At the r²SCAN+U+rVV10 level, monoclinic MnK2I4 (No. 11) shows an enthalpy of formation of -1.31 eV/atom.

According to DFT (r2SCAN), monoclinic PtPd2Sr6N (No. 14) has an electric field gradient (EFG) Vzz at nitrogen nuclei of 0.80 ×10²¹ V/m², a ηQ(N) of 0.78, an absolute value of eQV_zz/h at the nitrogen nucleus of 0.394 MHz and a highest ν_NQR(N) of 0.372 MHz.